Simulation summary

Compound, Space group, Method, Density of states within about 0.4 eV of the Fermi level [states/eV per atom]
Ag5Pb2O6, P-31m, optB88-vdW, 0.109